Simulation summary

- Mg₂CdCu₃O₆ (space group Cm): DFT (PBE) N(E) within ~0.4 eV of E_F 0.587 states/eV per atom, spin polarization around the Fermi energy -43.24 %, largest atomic spin magnetic moment 0.568 Bohr magnetons
- TiVO₄(0 1 0) (space group Cmmm), 6.6 Å thick layer: DFT (PBE) IP 5.3 eV
- Al₃SbAs₂ (space group Cm): DFT (PBE) lattice parameter a 7.215 Å, lattice constant b 12.52 Å, cell parameter along the c axis 4.168 Å, D_calc 3.809 g/cm³, average nearest-neighbour interatomic distance 2.515 Å, average nearest-neighbor distance around Sb (CN = 4) 2.665 Å
- ordered Sn₀.₁₂₅Si₀.₃₇₅Ge₀.₅ (space group Fmm2): r2SCAN meta-GGA D_calc 4.447 g/cm³, average nearest-neighbour interatomic distance 2.414 Å, lattice parameter a 8.052 Å, lattice constant b 8.062 Å, cell parameter along the c axis 11.36 Å, average nearest-neighbor distance around Sn (CN = 4) 2.592 Å
- ordered Sc₀.₇₅Al₀.₂₅N(11-20) (space group R-3m), 6.3 Å thick layer: DFT-LDA IP 3.8 eV
- B3 beryllium selenide, arsenic dopant on a selenium site, substituted fraction x = 1/27: DFT (PBEsol) lattice parameter a 5.141 Å, avg. dopant–NN distance (4 neighbors) 2.212 Å, relative change in volume per atom -0.032 %
- Li₆Sb₂Se₅S (space group P1): PET-OMat-S (machine-learned potential) G_VRH 16.99 GPa, Young's modulus E in the Hill approximation 40.62 GPa, frequency of the highest optical mode at Γ in the computed cell 342.1 cm^-1, mixing energy relative to Li₃SbS₃ and Li₃SbSe₃ in the R-3 structure 1.973 meV atom⁻¹, Poisson's ratio ν_H in the Hill approximation 0.195, longitudinal sound velocity v_l (polycrystalline) 3.496 km/s
- Cu₂ZnO₄ (space group Fddd), neutral interstitial fluorine, simulation box of 28 atoms: DFT (PBE) displacement d_max of the most displaced host atom 0.723 Å
- In2AlAs2Sb (space group Imm2), (100) surface, 8.7 Å film: PET-OMAD-S+D3(BJ) (machine-learned potential) surface formation energy 0.8 J m⁻²
- Hf2SnS6, neutral S vacancy (next to 3 Hf) in a sheet, 27-atom cell: LAK electron work function 5.0 eV
- hcp Ir (space group P63/mmc), (10-10) surface, 9.4 Å film: r2SCAN meta-GGA surface formation energy 2.4 J m⁻²
- MoCo₃(1 1 1) (space group Pm-3m), 4.1 Å thick layer: DFT (PBEsol) calculated energy gap 0.0 eV
- WSiGe (space group Pmmn), (010) surface, 8.1 Å film: DFT-LDA electron work function 4.7 eV
- Ca₂Si₂As₃Br₃ (space group Cm): DFT (PBEsol) nearest-neighbor distance averaged over As atoms 2.362 Å
- SnZnTe₂ (space group R3m): MACE-MPA-0+D3(BJ) (machine-learned potential) volume per atom 32 A^3/atom
- TiW (space group Cmmm), Mn substituting for Ti, 1 in 16: r2SCAN meta-GGA N(E) within ~0.4 eV of E_F 1.088 states/eV per atom